First-principles data

crystal, space group, method, remark, result
Ba3Ag4Zn2, C2/m, r²SCAN, -, mean Bader charge on barium atoms 1.23 e; mean Bader charge on silver atoms -0.75 e; mean Bader charge on zinc atoms -0.34 e
Zr3AuC, Cmcm, r²SCAN, "metallic, and in good metals electrons carry most of the heat", B/G 2.05; P-wave velocity V_P 5.28 km/s; shear wave velocity 2.87 km/s; average speed of sound 3.20 km/s; T_D 363 K; theoretical minimum κ_L 0.89 W/m·K
Y2Ga5, C2/m, r²SCAN, "metallic, and in good metals electrons carry most of the heat", B/G 1.42; P-wave velocity V_P 5.04 km/s; shear wave velocity 3.04 km/s; average speed of sound 3.36 km/s; T_D 368 K; theoretical minimum κ_L 0.84 W/m·K
Sr2Au2Ga3, C2/m, r²SCAN, -, real part of the dielectric function at 633 nm -7.6; imaginary part of the dielectric function at 633 nm 14
MoCr2PtN, P4/mmm, r²SCAN, -, "bare plasma frequency ω_pl 4.66 eV; root-mean-square Fermi velocity 4.22 ×10⁵ m/s; interconnect figure of merit ρλ 10.6 ×10⁻¹⁶ Ω m²; ω_p,min 4.49 eV; highest plasma frequency ω_p in any direction 4.98 eV; ρλ product along the best axis 9.27 ×10⁻¹⁶ Ω m²"
MgZrIn2, I4/mmm, r²SCAN, -, L* (CIELAB colour) 77; CIELAB a* 1; b* (CIELAB color) 2; metric chroma C*_ab 2
Zr3Ru4Ga, P4/mmm, r²SCAN, -, formation energy -0.66 eV per atom
Rb3NpPu2Se6, C2/m, r2SCAN+rVV10, -, average volume of rubidium atoms by Bader partitioning 28.7 Å^3; average volume of neptunium atoms by Bader partitioning 22.4 Å^3; average volume of plutonium atoms by Bader partitioning 22.1 Å^3; average volume of selenium atoms by Bader partitioning 38.2 Å^3
Ca2Mg5Ag3, Cmc2_1, r²SCAN, -, formation energy -0.18 eV per atom
Cs2K5O2Br3, I4/mmm, r2SCAN+rVV10, -, calculated energy band gap 1.53 eV
Mg5Al2Sn, I4/mcm, r²SCAN, -, cell volume per atom 22.0 Å³ per atom
TiW2Cr, F-43m, r²SCAN, -, "ħω_p (intraband, unscreened) 5.26 eV; energy of the lowest plasmon mode 10.60 eV; fraction of incident sunlight absorbed by an opaque specimen 38 %; light transmittance τ_v of a 10 nm layer 16 %; average interband ε₂ between 800 and 2500 nm 40"
Pd2AuF8, C2/m, HSE, -, calculated energy band gap 2.07 eV
C11H17NO2, P2_1, r2SCAN+rVV10, -, bulk modulus B_0 16 GPa
MnIO2, R-3m, r2SCAN+U, -, N(E_F) with SOC 0.27 per eV per atom
Pd5Ag5Au2, C2/m, r²SCAN, -, DOS(E_F) 0.31 per eV per atom
Ce2Fe17N3, R-3m, r²SCAN, -, 5d-projected electron count per Ce site in the occupied bands 2.4; Ce 5d-band center vs. E_F (occupied states) -2.77 eV; 4f-projected electron count per Ce site in the occupied bands 1.1; Ce 4f-band center vs. E_F (occupied states) -0.72 eV; 3d-projected electron count per Fe site in the occupied bands 6.7; Fe 3d-band center vs. E_F (occupied states) -2.69 eV
Nb2Pt3, Immm, r²SCAN, -, shear modulus 109 GPa; modulus of elasticity in tension 285 GPa; transverse contraction ratio 0.31; density ρ 16 g/cc; bulk modulus B 251 GPa; universal anisotropy factor A_U 0.74
VMnSi, P-62m, r²SCAN, -, DOS(E_F) 0.65 per eV per atom
Pd5Pt2Au5, C2/m, r²SCAN, -, cell volume per atom 16.0 Å³ per atom
Cs2LiNp2S6, C2/m, r2SCAN+rVV10, -, hole effective mass along b 1.1 m_e; effective mass of holes at 4° to the a-axis 5.2 m_e; effective hole mass along a direction tilted 4° from the normal to the a–b plane 29 m_e
Ca4YIn5, P4/mmm, r²SCAN, -, average volume of calcium atoms by Bader partitioning 15.5 Å^3; average volume of yttrium atoms by Bader partitioning 18.8 Å^3; average volume of indium atoms by Bader partitioning 39.6 Å^3
Ba2GaTiTe5, Cmc2_1, r2SCAN+rVV10, -, formation energy -1.27 eV per atom
Ni2CoAl, F-43m, r²SCAN, -, formation energy -0.28 eV per atom